DFT results

When La4Y2O9 (C2/m, #12) (-2.25% biaxial strain in the (001) plane) is calculated with GGA-PBEsol, the electron effective mass is 1.18 m_e.

When FePtPdNi (Pmmm) (+3% biaxial strain in the (001) plane) is calculated with MACE-MPA-0 (machine-learned potential), the strain energy per atom is 15.81 meV atom⁻¹ and the mean in-plane stress σ∥ (positive = tensile) is 5.899 GPa.

We ran GGA-PBE on MgCoO2 (P3m1, #156) (remark: not the ground state) and found that its softest optical mode frequency at q = 0 (negative if unstable) is 122.9 cm⁻¹.

When FeCoB2 (I-4m2, #119) (+1% uniaxial strain along [100]) is calculated with GGA-PBEsol, the total magnetic moment per atom is 0.4 μB/atom.

When NbZrC (P3m1, #156) is calculated with GGA-PBEsol, the volume is 15 Å³ per atom.

We ran GGA-PBEsol on pyrochlore Lu2Zr2O7 (Fd-3m) and found that its calculated minimum vertical band gap is 2.116 eV.

When Ga2AlSb3 (P3m1, #156) (-1% biaxial strain in the (10-10) plane) is calculated with PET-MAD-S 1.6 (machine-learned potential) (remark: without LO-TO splitting), the highest phonon wavenumber at q = 0 (without LO–TO splitting) is 334 cm⁻¹.

We ran PBE+D3(BJ) on ReSTe (R3m, #160) (-1% biaxial strain in the (0001) plane) and found that its calculated bandgap is 0.0 eV.

When antiperovskite MgCNi3 (-2.4% biaxial strain in the (001) plane) is calculated with LDA, the volume is 10 Å³ per atom.

When SnGeO4 (P21/c, #14) (+1% biaxial strain in the (001) plane, other dimensions held) is calculated with HSE06@PBE, the calculated bandgap is 2.6 eV.

We ran PET-OMAD-S (machine-learned potential) on CdGeN2 (cadmium germanium nitride) (R3m, #160) and found that its softest optical mode frequency at q = 0 (negative if unstable) is 81.98 cm⁻¹.

When Sn2C5Si (P3m1, #156) is calculated with PET-MAD-S 1.6 (machine-learned potential), the formation energy from the elements is 1.1 eV/atom.

When dhcp copper (+1.5% uniaxial strain along [11-20]) is calculated with LDA, the softest optical mode frequency at q = 0 (negative if unstable) is 82.59 cm⁻¹.

We ran GGA-PBEsol on CdZnGe2O6 (R3) (remark: doubtful) and found that its hole effective mass (harmonic mean over directions) is 2.393 m_e.

When NaMgHI2 (P2/m, #10) is calculated with PW91, the electron effective mass is 0.48 m_e.

We ran GGA-PBE on Fe2Co2PtNi3 (Pmm2, #25) (-1.6% uniaxial strain along [100]) and found that its volume is 12 Å³ per atom.

When B6P5N (Cm, #8) is calculated with r²SCAN, the unit-cell parameter a is 5.377 Å, the unit cell dimension b is 9.321 Å, the unit-cell edge length c is 5.372 Å, the ρ_calc is 3.053 g cm⁻³, the mean nearest-neighbor separation is 1.801 Å and the ∠(a, c) of the conventional cell is 109.2 deg.

When Mo2Se3Te (P3m1, #156) is calculated with PBE+D3(BJ) (remark: doubtful), the ⟨ε∞⟩ is 15.60 and the direction-averaged n(0) is 3.950.

We ran PET-OMAD-S (machine-learned potential) on fluorite-type LaH2 (Fm-3m) (+0.75% uniaxial strain along [001]) and found that its softest optical mode frequency at q = 0 (negative if unstable) is 596.8 cm⁻¹.

We ran GGA-PBE on TiPdNi2Ge4 (Pm, #6) and found that its calculated bandgap is 0.0 eV.

We ran r²SCAN on Cs3Na2Br5 (I4/mmm, #139) and found that its volume is 41 Å³ per atom.

When W4S3Se4Te (Cm) (+1.6% uniaxial strain along [010]) is calculated with r2SCAN+D3(BJ), the hole effective mass (harmonic mean over directions) is 0.804 m_e, the strain energy per atom is 3.042 meV atom⁻¹ and the σ_uniaxial (tensile > 0) is 3.014 GPa.

When Ir2Pd (I4/mmm, #139) (-1.6% biaxial strain in the (001) plane) is calculated with GGA-PBEsol, the (001) out-of-plane strain is 1.699 %.

We ran PBE+U on a two-dimensional (2D) nanosheet of CrOBr (chromium oxide bromide) (-3% biaxial strain in its plane) and found that its hole effective mass (harmonic mean over directions) is 0.774 m_e, its largest local magnetic moment (spin contribution) is 2.971 μB, its strain energy per atom is 21.88 meV atom⁻¹ and its mean normal membrane stress (tension positive) is -5.706 N/m.

When In2GaSbAs2 (Imm2, #44) is calculated with GGA-PBE, the formation energy from the elements is -0.2 eV/atom.

In experiments on Ga2O3 (β, C2/m), the smallest direct gap is 4.9 eV (ARPES). We ran GGA-PBE on Ga2O3 (gallium sesquioxide) (R-3, #148) and found that its calculated minimum vertical band gap is 2.643 eV.

When Mn3AlGe (Pm-3m, #221) (at 10 GPa) is calculated with GGA-PBE, the density of states within about 0.2 eV of the Fermi energy is 0.756 states/eV per atom, the degree of spin polarisation around EF is -46.55 % and the largest local magnetic moment (spin contribution) is 2.811 μB.

We ran GGA-PBEsol on RuCoNi2 (R-3m, #166) (on the lattice of FeCoNi2) and found that its density of states within about 0.2 eV of the Fermi energy is 1.261 states/eV per atom, its mean carrier speed at the Fermi energy is 3.024 10⁵ m/s, its degree of spin polarisation around EF is -32.50 %, its largest local magnetic moment (spin contribution) is 1.587 μB, its free-carrier plasma energy averaged over all directions is 6.673 eV and its ab-plane unscreened plasma frequency is 7.378 eV.

When Sr2ZrNbO6 (P4/mmm, #123) is calculated with GGA-PBE, the volume is 14 Å³ per atom.

We ran GGA-PBE on wurtzite SiGe (remark: doubtful: it includes the strain energy of another functional's geometry) and found that its ΔE relative to R3 is 4.66 meV atom⁻¹.

When TaWSe4 (C2/m, #12) (+3% biaxial strain in the (100) plane) is calculated with LDA, the calculated bandgap is 0.0 eV.

We ran PET-MAD-S 1.6 (machine-learned potential) on InGa3Sb4 (Pm) (-3% uniaxial strain along [001]) and found that its strain energy per atom is 6.701 meV atom⁻¹ and its σ_uniaxial (tensile > 0) is -2.294 GPa.